MnNa<sub>2</sub>NiO<sub>4</sub> (P2/m), neutral vacancy on the manganese sublattice (V<sub>Mn</sub>), 32-atom cell by PBEsol+DMFT → largest long-lived d-shell local moment in the paramagnetic state 2.933 Bohr magnetons, max. instantaneous d moment 3.130 Bohr magnetons
AlMgSn<sub>2</sub>Sr (I-4m2), bismuth incorporated on the tin sublattice (Bi<sub>Sn</sub>), 1 in 10 by rVV10 (remark: doubtful: it includes the strain energy of another functional's geometry) → energy of substitution -0.01 eV
Fe<sub>4</sub>RuZr<sub>5</sub> (P4/mmm), (110) surface plane, 8.9 Å film by MS0 → density of states within about 0.2 eV of the Fermi energy 0.569 states/eV per atom, spin polarization near the Fermi level -28.94 %, highest spin magnetic moment among all atomic sites 1.470 Bohr magnetons
BaBiSbZn (C2/m), neutral antimony on the bismuth site (Sb<sub>Bi</sub>), 32-atom cell by r2SCAN+D3(BJ) → density of states within about 0.4 eV of the Fermi energy 0.199 states/eV per atom
BaFeSi<sub>3</sub> (I4mm), (100) surface plane, 8.5 Å film by PBEsol → work function Φ 3.29 eV
LiNaTe<sub>2</sub>Zn (P3m1), (11-20) surface plane, 11.0 Å film by MS-B86bl (remark: doubtful: it includes the strain energy of another functional's geometry) → surface energy σ 0.18 J/m²
BaCaZnP2 (Cmc21), (100) surface, 8.3 Å film by r2SCAN → surface energy σ 0.92 J/m²
Pt<sub>3</sub>Si<sub>6</sub>Ti (P3m1), neutral vacancy on the platinum sublattice (V<sub>Pt</sub>) (site 1 of 3), 30-atom cell, from the pure elements by PBEsol → energy of formation 2.34 eV
F<sub>3</sub>Li<sub>2</sub>Rb (I4/mmm), (100) surface plane, 7.7 Å film by r2SCAN → electron affinity 0.52 eV
F<sub>6</sub>GeTl<sub>2</sub> (Fm-3m), oxygen incorporated on the fluorine sublattice (O<sub>F</sub>), 1 in 24 by r2SCAN → net μ<sub>spin</sub> per cell 1 Bohr magnetons, highest spin magnetic moment among all atomic sites 0.533 Bohr magnetons
Heusler FeCo2Ge (Fm-3m), In substituting for Ge, 1 in 8 by r2SCAN → density of states within about 0.4 eV of the Fermi energy 0.209 states/eV per atom, spin polarization near the Fermi level 47.54 %, net μ<sub>spin</sub> per cell 47 Bohr magnetons, highest spin magnetic moment among all atomic sites 3.137 Bohr magnetons
Ca2MgSe3 (Immm) by HSE06 → mean atomic volume 24.3 Å³ per atom
CsS<sub>2</sub>Yb (R-3m), arsenic incorporated on the sulfur sublattice (As<sub>S</sub>), 1 in 14 by r2SCAN (remark: 4f levels left out; 4f moments left out) → net μ<sub>spin</sub> per cell 1 Bohr magnetons, highest spin magnetic moment among all atomic sites 0.326 Bohr magnetons
Cs<sub>3</sub>K<sub>2</sub>RbSb<sub>2</sub> (P3m1), (11-20) surface plane, 6.1 Å film by r2SCAN → ionization potential (IP) 1.80 eV
C<sub>4</sub>Nb<sub>3</sub>V<sub>3</sub> (Amm2) by PBEsol → calculated band gap 0.00 eV
ordered W<sub>0.875</sub>Mo<sub>0.125</sub> (Im-3m) by optB88-vdW → density of states within about 0.4 eV of the Fermi energy 0.514 states/eV per atom
Au<sub>4</sub>MgYZn<sub>2</sub>, slab model of the (11-20) surface, about 9 Å thick, with Ag for the outermost Au by HISS → density of states within about 0.2 eV of the Fermi energy 0.387 states/eV per atom
ScNaCs2H6(110) surface (Fm-3m), film thickness 6.3 Å by N12-SX → electron affinity 1.12 eV
Ba2Cu2CoO2S2 (I4/mmm), neutral Cu vacancy, 36-atom cell by r2SCAN → mean outward NN displacement Δr around the defect 0.041 Å, largest displacement magnitude among host-lattice atoms 0.099 Å
AgNi<sub>2</sub>Sn, slab model of the (100) surface, about 9 Å thick ({0001} on the underlying hexagonal axes), with Sb for the outermost Sn by HSE06 → density of states within about 0.2 eV of the Fermi energy 0.401 states/eV per atom
KLiSbTl (R3m), (11-20) surface plane, 9.4 Å film by LDA → calculated band gap 0.42 eV
Ba<sub>4</sub>LaMg<sub>5</sub> (P4/mmm), (110) surface plane, 11.8 Å film by HSE06 → work function Φ 2.52 eV
F<sub>6</sub>LiScTl<sub>2</sub> (Fm-3m), neutral thallium self-interstitial (Tl<sub>i</sub>), 40-atom cell, from the pure elements by HSE06 (remark: doubtful: it includes the strain energy of another functional's geometry) → energy of formation 5.32 eV
Ag<sub>5</sub>Zr<sub>3</sub> (P4/mmm), (110) surface plane, 11.8 Å film by HSE06 → density of states within about 0.2 eV of the Fermi energy 0.492 states/eV per atom
Pb<sub>4</sub>S<sub>2</sub>Se<sub>3</sub>Sn (R3m), bismuth incorporated on the selenium sublattice (Bi<sub>Se</sub>) (site 3 of 3), 1 in 12 by LDA (remark: doubtful: it includes the strain energy of another functional's geometry) → energy of substitution 1.88 eV
zircon-type CrO<sub>4</sub>Y, (110) surface plane, 10.0 Å film by PBEsol → density of states within about 0.2 eV of the Fermi energy 0.614 states/eV per atom, spin polarization near the Fermi level 99.45 %, highest spin magnetic moment among all atomic sites 1.196 Bohr magnetons
In<sub>2</sub>Sb<sub>4</sub>Se<sub>4</sub>Te<sub>5</sub>, 2D sheet by PBEsol → electron affinity 4.80 eV
CaRhSi (P4/nmm), (100) surface plane, 8.2 Å film by rev-vdW-DF2 → density of states within about 0.2 eV of the Fermi energy 0.584 states/eV per atom
pyrite-type GeN<sub>2</sub> by rev-vdW-DF2 → mean atomic volume 8.9 Å³ per atom
BiMoN3 (C2/c) by PBEsol → absorption edge at α = 10 μm⁻¹ 1.730 eV, optical reflectance for 589 nm light 40.14 %, refractive index at 589 nm 4.142, absorption index k at 589 nm 1.112, refractive index at 193 nm 1.910, absorption index k at 193 nm 2.280
AgRuScY (P4mm) by PBEsol (remark: doubtful) → average band velocity magnitude at E<sub>F</sub> 4.383 10⁵ m/s
GeSiZr (Pm) by r2SCAN → shear sound speed (polycrystalline) 3.853 km/s, elastic Debye temperature θ<sub>D</sub> 488.1 K